Simulation summary

| formula | system | functional | remark | log10 of the net rate per site in s⁻¹, ignoring competing reactions (150 °C) | log10 of the net rate per site in s⁻¹, ignoring competing reactions (250 °C) | log10 of the net rate per site in s⁻¹, ignoring competing reactions (350 °C) |
|---|---|---|---|---|---|---|
| non-crystalline SiO<sub>2</sub> with 4.1 surface OH groups per square nanometer | reaction [C4H9O3P]H* + Hf(NMe2)4 → [C4H9O3P]Hf(NMe2)3* + HNMe2 (Hf(NMe2)4 = tetrakis(dimethylamido)hafnium) at a full inhibitor layer of butylphosphonic acid (bound by BuPO3H2 + OH* → PC4H10O3* + H2O; 3.4 per nm²), less one molecule per cell,, surface cell area 1.45 nm², p = 10 Pa | transition-state theory on optB88-vdW//r²SCAN+rVV10 | not checked against measurements; a chelated product may be lower; an upper limit; one patch of a glass that a learned potential made; the slab has a lower form; with estimated vibrations | 4.1 | 4.1 | 4.0 |